DFT results

Crystal & Method & Remark & Result \\
\hline
amorphous cobalt-gallium-phosphorus (72 at.% Co, 5 at.% Ga and 23 at.% P) & r²SCAN & a learned potential made the glass & ρ 7.961 g/cm^3; mean coordination number (MCN) 11.795; bond length (mean) 2.487 angstrom; energy of formation ΔE$_{f}$ -0.165 eV/atom \\
amorphous IGZO (Zn:In:Ga = 79:12:9) & r²SCAN+rVV10 & a learned potential made the glass & ρ 5.709 g/cm^3; E 93.616 GPa; average cation coordination 4.294; bond length (mean) 1.997 angstrom; energy of formation ΔE$_{f}$ -1.619 eV/atom \\
amorphous nickel-nitrogen (85 at.% Ni and 15 at.% N) & r²SCAN & a learned potential made the glass; some cells are partly ordered & ρ 8.27 g/cm^3 \\
amorphous Mo61Cu23Al16 & r²SCAN & a learned potential made the glass; some cells are partly ordered & ρ 8.65 g/cm^3 \\